{"compound": "MgIn2SeSTe2", "space_group": "P1", "method": "TASK", "remark": "doubtful", "directional harmonic mean hole mass ⟨1/m_h*⟩⁻¹ [mₑ]": 0.408}
{"compound": "NaAgGa2S4", "space_group": "No. 121", "method": "DFT (PBEsol)", "remark": "doubtful", "directional harmonic mean hole mass ⟨1/m_h*⟩⁻¹ [mₑ]": 0.974}
{"compound": "GdSbO4", "space_group": "No. 13", "method": "PBEsol+SOC", "remark": "doubtful", "directional harmonic mean hole mass ⟨1/m_h*⟩⁻¹ [mₑ]": 1.691}
{"compound": "PbMgSSe", "space_group": "No. 12", "method": "r2SCAN meta-GGA", "directional harmonic mean hole mass ⟨1/m_h*⟩⁻¹ [mₑ]": 0.551}
{"compound": "ScInAlN3", "space_group": "No. 164", "method": "r2SCAN meta-GGA", "directional harmonic mean hole mass ⟨1/m_h*⟩⁻¹ [mₑ]": 0.634}
{"compound": "CsRbSiH6", "space_group": "No. 216", "method": "OFR2", "directional harmonic mean hole mass ⟨1/m_h*⟩⁻¹ [mₑ]": 1.654, "enthalpy of mixing ΔH_mix from the Fm-3m end members Cs2SiH6 and Rb2SiH6 [meV atom⁻¹]": 4.980}
{"compound": "GaAlSb2", "space_group": "C2/m", "method": "HLE16", "directional harmonic mean hole mass ⟨1/m_h*⟩⁻¹ [mₑ]": 0.266}
{"compound": "YAlF6", "space_group": "No. 225", "method": "DFT-LDA", "remark": "doubtful", "directional harmonic mean hole mass ⟨1/m_h*⟩⁻¹ [mₑ]": 3.618}
{"compound": "Sn2BiNbO6", "space_group": "R3", "method": "rVV10", "remark": "doubtful", "directional harmonic mean hole mass ⟨1/m_h*⟩⁻¹ [mₑ]": 0.716}
{"compound": "GaAl2B2As5", "space_group": "Imm2", "method": "DFT (PBEsol)", "remark": "doubtful: the gap is so narrow that the bands may be inverted", "directional harmonic mean hole mass ⟨1/m_h*⟩⁻¹ [mₑ]": 0.227}
{"compound": "ordered InSe0.5S0.5", "space_group": "No. 10", "method": "MS-B86bl", "directional harmonic mean hole mass ⟨1/m_h*⟩⁻¹ [mₑ]": 0.274}
{"compound": "Sr4Br3Cl5", "space_group": "Pm", "method": "DFT-LDA", "directional harmonic mean hole mass ⟨1/m_h*⟩⁻¹ [mₑ]": 1.323, "enthalpy of mixing ΔH_mix from the Pnma end members SrBr2 and SrCl2 [meV atom⁻¹]": 11.43}
{"compound": "MgSiPSb", "space_group": "No. 24", "method": "r2SCAN meta-GGA", "directional harmonic mean hole mass ⟨1/m_h*⟩⁻¹ [mₑ]": 0.280}
{"compound": "Tl2MgSiS4", "space_group": "No. 121", "method": "r2SCAN meta-GGA", "directional harmonic mean hole mass ⟨1/m_h*⟩⁻¹ [mₑ]": 0.720}
{"compound": "Na2Li2SrP2", "space_group": "No. 166", "method": "r2SCAN meta-GGA", "remark": "doubtful", "directional harmonic mean hole mass ⟨1/m_h*⟩⁻¹ [mₑ]": 0.484}
{"compound": "Mg2HgSeTe2", "space_group": "No. 8", "method": "DFT (PBEsol)", "remark": "doubtful", "directional harmonic mean hole mass ⟨1/m_h*⟩⁻¹ [mₑ]": 0.595}
{"compound": "Ag2CrInO4", "space_group": "No. 12", "method": "DFT (PBEsol)", "remark": "not the ground state; doubtful: the gap is so narrow that the bands may be inverted", "directional harmonic mean hole mass ⟨1/m_h*⟩⁻¹ [mₑ]": 3.988}
{"compound": "CsRbYInO4", "space_group": "No. 10", "method": "DFT (PBEsol)", "directional harmonic mean hole mass ⟨1/m_h*⟩⁻¹ [mₑ]": 1.128, "Voigt–Reuss–Hill shear modulus [GPa]": 44.77, "isotropic Young's modulus in the Voigt–Reuss–Hill (VRH) scheme [GPa]": 114.9, "Poisson's ratio (Voigt–Reuss–Hill average)": 0.284, "polycrystalline longitudinal elastic wave velocity v_l [km s⁻¹]": 4.954}
{"compound": "LuAuO2", "space_group": "No. 194", "method": "N12", "directional harmonic mean hole mass ⟨1/m_h*⟩⁻¹ [mₑ]": 0.774, "Voigt–Reuss–Hill shear modulus [GPa]": 34.50, "isotropic Young's modulus in the Voigt–Reuss–Hill (VRH) scheme [GPa]": 95.13, "C11 [GPa]": 189.0, "C12 [GPa]": 66.09}
{"compound": "ordered Mg0.25Cd0.25Zn0.5Se", "space_group": "No. 160", "method": "DFT (PBEsol)", "directional harmonic mean hole mass ⟨1/m_h*⟩⁻¹ [mₑ]": 0.298, "Voigt–Reuss–Hill shear modulus [GPa]": 19.71, "isotropic Young's modulus in the Voigt–Reuss–Hill (VRH) scheme [GPa]": 52.89, "C11 [GPa]": 83.06, "C12 [GPa]": 43.00}
{"compound": "SrCaLi2HfSe5", "space_group": "No. 8", "method": "DFT (PBEsol)", "directional harmonic mean hole mass ⟨1/m_h*⟩⁻¹ [mₑ]": 0.416, "Voigt–Reuss–Hill shear modulus [GPa]": 24.52, "isotropic Young's modulus in the Voigt–Reuss–Hill (VRH) scheme [GPa]": 62.74, "highest zone-center phonon frequency of the computed cell [cm⁻¹]": 422.4, "enthalpy of mixing ΔH_mix from the C2/m end members Sr2Li2HfSe5 and Ca2Li2HfSe5 [meV atom⁻¹]": 0.248, "Poisson's ratio (Voigt–Reuss–Hill average)": 0.279}
{"compound": "KRbMg2Ag2Te4", "space_group": "C222", "method": "TASK", "directional harmonic mean hole mass ⟨1/m_h*⟩⁻¹ [mₑ]": 0.857}
{"compound": "Ga2SSe2", "space_group": "No. 44", "method": "r2SCAN meta-GGA", "directional harmonic mean hole mass ⟨1/m_h*⟩⁻¹ [mₑ]": 1.117}
{"compound": "LaY3Pd4O10", "space_group": "No. 6", "method": "r2SCAN meta-GGA", "remark": "doubtful", "directional harmonic mean hole mass ⟨1/m_h*⟩⁻¹ [mₑ]": 3.363}
{"compound": "ordered CuBS1.5Se0.5", "space_group": "No. 5", "method": "TASK", "directional harmonic mean hole mass ⟨1/m_h*⟩⁻¹ [mₑ]": 0.533}
{"compound": "InB3N4", "space_group": "No. 215", "method": "DFT-LDA", "remark": "doubtful", "directional harmonic mean hole mass ⟨1/m_h*⟩⁻¹ [mₑ]": 0.972}
{"compound": "InAlBP3", "space_group": "No. 31", "method": "TASK", "directional harmonic mean hole mass ⟨1/m_h*⟩⁻¹ [mₑ]": 0.277}
{"compound": "K2InF5", "space_group": "P4/mmm", "method": "r2SCAN+D3(BJ)-ATM", "remark": "doubtful", "directional harmonic mean hole mass ⟨1/m_h*⟩⁻¹ [mₑ]": 3.536}
{"compound": "AuSbO4", "space_group": "No. 15", "method": "r2SCAN meta-GGA", "remark": "doubtful", "directional harmonic mean hole mass ⟨1/m_h*⟩⁻¹ [mₑ]": 3.875}
{"compound": "MnHfCl6", "space_group": "No. 148", "method": "DFT (PBEsol)", "remark": "doubtful", "directional harmonic mean hole mass ⟨1/m_h*⟩⁻¹ [mₑ]": 1.160}
{"compound": "SrScAgTe3", "space_group": "Cmcm", "method": "r2SCAN meta-GGA", "directional harmonic mean hole mass ⟨1/m_h*⟩⁻¹ [mₑ]": 0.310}
{"compound": "CdIn4P4S", "space_group": "No. 160", "method": "HLE16", "directional harmonic mean hole mass ⟨1/m_h*⟩⁻¹ [mₑ]": 0.305}